First-principles data

Si(100)-(2×1) slab fully Br-capped at the dimers, one Br per dimer atom, etch step (*Si)2(*SiBr)SiBr + H(g) → Si-H-Si, with the radical bridging the two atoms whose bond has parted (H• breaking the Si-Si back bond), periodic surface cell, 1.18 nm² in area | HSE06-D3(BJ)//r2SCAN+rVV10 with a ωB97M-V cluster correction (remark: not checked against measurements) | energy of adsorption before the reaction step (negative if bound) 0.01 eV | energy of the product relative to the separated reactants -0.59 eV